Simulation summary

A sheet of GeTe (-3% biaxial strain in its plane) was studied in SCAN, where its ionization energy equals 3.63 eV.
A nanosheet of phosphorus (P) (+0.8% uniaxial strain along a shortest lattice vector) was studied in DFT (r2SCAN), where its ionization energy equals 5.05 eV.
Within DFT (PBE), a nanosheet of lead monoxide (PbO) (+0.5% biaxial strain in its plane) is found to have an ionization energy of 4.56 eV.
Within HSE06@PBE, a sheet of SnPbSeTe (remark: doubtful) is found to have an ionization energy of 3.84 eV.
Within DFT (PBE), a sheet of ZrTiSn2S8 is found to have an ionization energy of 6.48 eV.
A nanosheet of nickel(II) bromide (NiBr2) (+2% uniaxial strain in its plane, at right angles to a shortest lattice vector) was studied in hybrid DFT (HSE06), where its ionization energy equals 7.10 eV.
Within revPBE+D3, a nanosheet of In3GaSe4 (+4% biaxial strain in its plane) (remark: doubtful) is found to have an ionization energy of 5.45 eV.
A nanosheet of hafnia (HfO2) was studied in DFT (PBEsol), where its ionization energy equals 8.11 eV.
A nanosheet of Bi4Te3Se3 (+2.25% biaxial strain in its plane) was studied in r2SCAN+D3(BJ), where its ionization energy equals 5.99 eV.
A nanosheet of AsSbSeTe2 was studied in TPSS, where its ionization energy equals 4.67 eV.
A nanosheet of VReS4 (-2% biaxial strain in its plane) was studied in DFT (PBEsol), where its ionization energy equals 5.70 eV.
Within DFT (r2SCAN), a nanosheet of MnSb2F12 (-0.75% uniaxial strain in its plane, at right angles to a shortest lattice vector) is found to have an ionization energy of 8.49 eV.
Within optB88-vdW, a nanosheet of Zr2P2ClBr (remark: doubtful) is found to have an ionization energy of 4.31 eV.
A nanosheet of Ga2SeS was studied in PBE+D3(BJ) (remark: doubtful), where its ionization energy equals 6.20 eV.
A nanosheet of Sb2SSeTe (+4.5% biaxial strain in its plane) was studied in DFT (PBE) (remark: doubtful), where its ionization energy equals 5.28 eV.
Within DFT (PBE), a nanosheet of WMoS4 (-1% biaxial strain in its plane) is found to have an ionization energy of 5.78 eV.